| Crystal | Symmetry | Functional | Formation energy from the elements [eV/atom] |
|---|---|---|---|
| Ba₃BiO | Pm3̄m | r2SCAN | -1.70 |
| GaSeBr | P21/c | rev-vdW-DF2 | -0.69 |
| Be₅Sb₂Br₄ | P31m | r²SCAN+rVV10 | -0.42 |
| SbOBr | Pnma | r²SCAN+D3 | -1.10 |